Calculated properties

- amorphous InGaZnO4 of low density (5.53 g/cm³), In atom (with a share of the trapped electrons; neighbours O at 2.16, 2.22, 2.23 and 2.26 Å; nearest metal Zn at 2.95 Å; 2.74 Å from the defect) at interstitial H (charge -1; as a hydroxyl; nearest metals In at 2.6 Å, In at 2.7 Å, In at 2.9 Å, Ga at 3.1 Å and In at 3.3 Å): r²SCAN (remark: a learned potential made the glass; metals trap two of the electrons, and in HSE06 such forms are almost never as stable as charge +1) defect-induced increase in the s-electron population of the atom's sphere 0.07